DFT results

Calculations on the S_O–Ba_Hf complex in m-HfO2 (charge +1, spin 1/2, on the O site with 3 Hf at a mean 2.08 Å, about C1 symmetry, nucleus: Hf with 7 O at 2.09 to 2.27 Å and 1 S at 2.54 Å, 2.54 Å from the atom with the most spin) with HSE06 hybrid DFT (remark: this charge is never the stable one; the isotropic part lacks core polarization) yield a principal component of A(¹⁷⁷Hf) with the smallest absolute value of -5.79 MHz, a hafnium-177 hyperfine interaction tensor eigenvalue with the middle absolute value of -6.66 MHz and a largest-magnitude principal value of the ¹⁷⁷Hf hyperfine tensor of -6.99 MHz.